DFT results

crystal & space group & case & method & remark & substitution energy [eV] \\
\hline
trigonal Cd$_5$MgS$_2$Te$_4$ & P3m1, no. 156 & phosphorus-for-tellurium substitution (site 3 of 4), 1/12 substitution & LDA & doubtful: it includes the strain energy of another functional's geometry & 0.93 \\
rhombohedral SrGe$_2$ (strontium digermanide) & R$\bar{3}$m, no. 166 & tin-for-germanium substitution (site 1 of 2), 1/16 substitution & r²SCAN & - & 0.00 \\
cubic AuRhNb$_6$ & Pm$\bar{3}$, no. 200 & platinum-for-gold substitution, 1/4 substitution & r²SCAN & - & -1.28 \\
tetragonal CoSn$_2$ (cobalt distannide) & I4/mcm, no. 140 & tantalum-for-cobalt substitution, 1/8 substitution & AM05 & doubtful: it includes the strain energy of another functional's geometry & 0.83 \\